{"compound": "AgCdCuSe2SiTe2", "space_group": "P1", "method": "WC", "remark": "doubtful: it includes the strain energy of another functional's geometry", "Cu2CdSiSe2Te2–Ag2CdSiSe2Te2 mixing energy (C2 endmembers as reference) [meV atom⁻¹]": -0.173}